DFT results

| compound | symmetry | theory | remark | average In-site bond length (12 nearest neighbors) [Å] |
|---|---|---|---|---|
| In3Ag5 | C2/m, #12 | DFT (r2SCAN) | doubtful: the cells may differ in a second way, such as a distortion that only some of them made, so their differences needn't come from the stated change | 3.053 |